DFT results

Q: What does harmonic transition-state theory on r2SCAN+rVV10//rev-vdW-DF2 give for the elementary step CH4* + * → CH3* + H* on Mo(111) (remark: the same calculation in rev-vdW-DF2 missed its lab check on barriers)?
A: The 200 °C forward rate constant, log10(k/s⁻¹) is 5.9, the 300 °C forward rate constant, log10(k/s⁻¹) is 6.8, the 400 °C forward rate constant, log10(k/s⁻¹) is 7.5, the log10 of the reverse rate constant in s⁻¹ at 300 °C, per site at unit coverages is 3.5 and the log10 of the reactive sticking probability at 300 °C is -3.9.

Task: estimate the harmonic transition-state theory on RPBE//rev-vdW-DF2 result for the elementary step CCO* + * → C2* + O* on Ru(10-15).
Answer: 200 °C forward rate constant, log10(k/s⁻¹) 1.1, 300 °C forward rate constant, log10(k/s⁻¹) 3.2, 400 °C forward rate constant, log10(k/s⁻¹) 4.7 and log10 of the reverse rate constant in s⁻¹ at 300 °C, per site at unit coverages -4.7

Q: What does harmonic transition-state theory on optB88-vdW//rev-vdW-DF2 give for AlH(hfac)* dissociation to AlH* + hfac* on the (111) face of rhodium (hfac: hexafluoroacetylacetonate) (remark: the same calculation in rev-vdW-DF2 missed its lab check on barriers; only an estimate, as no saddle converged)?
A: The 200 °C forward rate constant, log10(k/s⁻¹) is -4.9, the 300 °C forward rate constant, log10(k/s⁻¹) is -1.7, the 400 °C forward rate constant, log10(k/s⁻¹) is 0.6 and the log10 of the reverse rate constant in s⁻¹ at 300 °C, per site at unit coverages is 9.7.